First-principles data

[optB88-vdW//r2SCAN+rVV10] bare copper(111), HfCl4 adsorbed on a full inhibitor layer of hexanethiol (bound by HexSH → C6H13S* + ½ H2; 6.1 per nm²), less one molecule per cell,, supercell area of 1.48 nm² (remark: not checked against measurements): adsorption energy of the intact molecule, negative when bound = -0.65 eV
[HSE06] ordered Sc0.125Al0.875N [Cm, no. 8], O incorporated on the N sublattice, chemically ordered alloy, host site 2a with 3 Al/1 Sc coordination, d_avg = 1.92 Å: d_min(O–Al), q = 0 = 1.84 Å, displacement of O from the lattice site in charge state 0 = 0.22 Å, d_min(O–Al), q = -1 = 1.75 Å, displacement of O from the lattice site in charge state -1 = 0.95 Å
[optB88-vdW//rev-vdW-DF2] CH2NH* on NiSi(010) (Ni/Si termination, cell with b < a < c) (remark: the same calculation in rev-vdW-DF2 missed its lab check on binding energies): ΔG_ads (harmonic approximation, 200 °C, 10 Pa) = -1.05 eV, ΔG_ads (harmonic approximation, 300 °C, 10 Pa) = -0.78 eV, ΔG_ads (harmonic approximation, 400 °C, 10 Pa) = -0.50 eV
[r2SCAN] HfO2:(Lu,Nb) in the polar Pca2₁ phase, on 3.12% and 3.12% of cation sites respectively, stress-free, single Hf30LuNbO64 special quasirandom structure, collective polarization reversal through the nonpolar tetragonal intermediate (remark: not checked against measurements): polarisation switching barrier = 76.1 meV per formula unit, reaction energy of polarization switching, E_final − E_initial, without dopant rearrangement = -1.1 meV per formula unit, ferroelectric polarization P_s along c, half of the total reversal 2P_s = 52.0 μC cm⁻²
[PBEsol] Co-doped (11-24)[1-100] symmetric tilt grain boundary in hcp Ru, boundary loaded with 1.55 solute atoms per nm² (remark: the same calculation in r2SCAN missed its lab check): segregation energy at the most stable site, relative to the most stable site in bulk Ru (negative = bound) = -0.36 eV
[r2SCAN] amorphous indium gallium zinc oxide with an atomic ratio of In:Ga:Zn = 3:1:2, O atom (bonded to 1 In, 1 Ga and 2 Zn; 3.25 Å from the defect) at interstitial H (charge +1; as a hydroxyl; nearest metals Zn at 2.3 Å, Zn at 2.3 Å, In at 2.6 Å, In at 2.9 Å and In at 3.0 Å) (remark: such values missed their lab check; a learned potential made the glass): electric quadrupole coupling constant C_Q of the O-17 nucleus = -2.84 MHz, EFG tensor asymmetry = 0.60
[CCSD(T)//ωB97X-D3(BJ)] reaction Co(CO)(NO)(g) + e⁻ → Co(CO)(g) + NO⁻(g) (remark: not checked against measurements; some of this molecule's thresholds have a large triples correction): E_th (thermochemical, 0 K) = 2.06 eV
[HSE06 (partly with r2SCAN force constants) + T-matrix and Boltzmann transport] zinc-blende boron arsenide, Zr incorporated on the B sublattice, q = +1, Zr relaxed off-site, no electron–phonon scattering (remark: the same calculation in r2SCAN missed its lab check on dopants that give free carriers; rough, as it's largely extrapolated to long waves; from a small supercell, whose images affect the defect strongly): lattice thermal conductivity at 300 K for a defect concentration of 1 × 10²¹ cm⁻³ = 36.2 W/mK
[r2SCAN] β-Ga2O3 [C2/m], interstitial Ga, net spin 0 μB at charge +3 and 1 μB at charge +2 (remark: one charge is never the lowest (negative U); the host also self-traps holes; such barriers missed their lab check, and real ones can be far lower): classical hole capture barrier at charge +2 from the configuration coordinate diagram = 0.31 eV
[DLPNO-CCSD(T)/CBS//B3LYP-D4 plus ωB97M-V/SMD solvation] aqueous exchange reaction with reactants H3PO4 + Sn(OH)3(OGa(OH)2(H2O)) and products Sn(OH)3(OP(O)(OH)2) + Ga(OH)3(H2O), undissociated species, c = 1 mol/L, pure H2O as implicit solvent only (remark: checked against only a few measurements): Δ_rG(25 °C) = -5.0 kJ mol⁻¹
[HSE06-D3(BJ)//r2SCAN+rVV10] OH-terminated amorphous SiO2 (4.1 OH/nm²), reaction O-SiH2I* + H2O → O-SiH2(OH)* + HI (co-reactant's ligand exchange; following O-H* + SiH2I2 → O-SiH2I* + HI; the grafted Si is bonded to one O of the surface), surface supercell of 1.45 nm² (remark: not checked against measurements; one patch of a glass that a learned potential made): energy of adsorption before reaction, with negative values for bound states = -0.49 eV, net reaction energy including product desorption, from separated reactants to separated products = -0.08 eV, energy of the adsorbed products relative to the separated reactants, before desorption = -0.59 eV, energy of desorption of the gaseous product = 0.50 eV
[PBEsol] the asymmetric 41.0° grain boundary (1 -11 7)/(3 -3 1) (Σ57) in CsCl-type NiAl (remark: not checked against measurements): grain boundary formation energy = 1.32 J/m²
[HSE06-D3(BJ)//r2SCAN+rVV10] amorphous Si3N4 with surface densities of 4.3 NH2 and 4.3 NH per nm², N,N-dimethylaniline adsorbed, supercell area of 1.16 nm² (remark: not checked against measurements; one patch of a glass that a learned potential made; the reference surface relaxed to a lower form; the slab has a lower form): adsorption energy of the intact molecule, negative when bound = -0.90 eV
[PBE0-D3(BJ)//ωB97X-D3(BJ)] loss of O⁻ from OsOF2 on gas-phase electron attachment to leave neutral OsF2 (remark: not checked against measurements): E_th (thermochemical, 0 K) = 4.02 eV
[HSE06-D3(BJ)//r2SCAN+rVV10] otherwise clean Si0.5Ge0.5(001)-2×1, strained to the lattice of Si (−2.0%), reaction Ge2H5* → GeH2* + GeH3* (decomposition of an adsorbed fragment; the group's GeH3 moves to a surface Si atom that is two bonds from its site, and its Ge atom bonds to a surface Si atom that is bonded to its site) at the two atoms of one dimer (Si-Ge2H5 and Si-H), 2.36 nm² cell (remark: r2SCAN+rVV10 missed its lab check on barriers; one random arrangement of the alloy; the saddle covers only part of the step): barrier height = 2.16 eV
[DD-PBE0 on HSE06 geometries] gallium(III) nitride (GaN), interstitial H next to a vacancy on the Ga sublattice, charge -1, spin 1/2, about C1 symmetry, nucleus: Ga with 4 N at 1.93 to 1.95 Å, 1.93 Å from the atom with the most spin: ⁶⁹Ga quadrupolar coupling constant C_Q = 11.6 MHz, spin-up minus spin-down electron count in the atom's Voronoi cell = -0.004 electrons
[transition-state theory on ωB97M(2)//PBE0-D3(BJ)] gas-phase reaction SiF3(O2CH) → SiHF3 + CO2 (remark: not checked against measurements): decadic logarithm of k∞ in s⁻¹ at a temperature of 200 °C = -13.4, decadic logarithm of k∞ in s⁻¹ at a temperature of 300 °C = -8.8, decadic logarithm of k∞ in s⁻¹ at a temperature of 400 °C = -5.5
[RPBE] single Cu adatom on TiN(111), with a full layer of O in the places of the next N, and H on one O in three (remark: the same calculation in r2SCAN+rVV10 missed its lab check on metal adatoms; the adatom is only metastable, as it can react with the surface; an idealized termination): E_ads (vs. isolated atom, negative = bound) = -0.493 eV
[HSE06] cuprite dicopper oxide, Ca incorporated on the Cu sublattice, atoms exchanged with reservoirs of the pure elements (remark: not checked against measurements): defect formation enthalpy with the Fermi energy at midgap = -2.27 eV, equilibrium charge state for a mid-gap Fermi level = 1 e, ΔE_f(q = +1) with the Fermi energy at the VBM = -3.29 eV, ΔE_f(q = 0) with the Fermi energy at the VBM = -1.59 eV
[r2SCAN] amorphous indium gallium zinc oxide with an atomic ratio of In:Ga:Zn = 4:2:3, O atom (bonded to 3 In and 1 Zn; 3.64 Å from the defect) at an O vacancy holding two H (charge +2; as one H on metal and a hydroxyl; the missing O was bonded to 3 In; nearest metals In at 2.1 Å, In at 2.5 Å, Zn at 2.8 Å, In at 2.9 Å and Zn at 3.4 Å) (remark: such values missed their lab check; a learned potential made the glass): electric quadrupole coupling constant C_Q of the O-17 nucleus = 1.85 MHz, EFG tensor asymmetry = 0.52
[r2SCAN-D4//PBE0-D3(BJ)] gas-phase reaction Al(OMe)3 → AlH(OMe)2 + HCHO (remark: not checked against measurements; the saddle lies below the separated products): enthalpy of activation, ΔH‡, at T = 298 K for one step = 188.3 kJ mol⁻¹
[ωB97M-V without VV10//ωB97X-D3(BJ)] gaseous SiH(OMe), name: hydrido(methoxo)silicon: dipole moment μ = 1.52 D
[LDA] La-doped tetragonal (P42/nmc) HfO2 with La on 6.25% of cation sites and compensating vacancies on 1.56% of O sites, Hf30La2O63 SQS supercell, one configuration, matched to the polar phase's (111) plane at 0% biaxial strain, own lowest-energy orientation (remark: the same calculation in r2SCAN+rVV10 missed its lab check; the tetragonal cell is distorted, and is tetragonal only on average): direction-averaged clamped-strain static permittivity = 31.8, static ε_zz at fixed strain, z along the film normal and the fourfold axis at about 55° to z = 34.1, smallest eigenvalue of the static ε_r tensor at zero strain change = 23.1, intermediate principal static dielectric constant (strain-clamped) = 29.7, largest principal static relative permittivity ε^S = 42.5
[RPBE//rev-vdW-DF2] F* on Mo(321) with 23.4 pre-adsorbed B* per nm², A = 1.11 nm² (remark: the same calculation in rev-vdW-DF2 missed its lab check on clean surfaces; the surface itself rearranges; the layer rearranges into a lower form than its reference): binding energy to the surface (negative if bound) = -4.52 eV, change in adsorption energy relative to the clean surface (positive = weaker binding) = 0.84 eV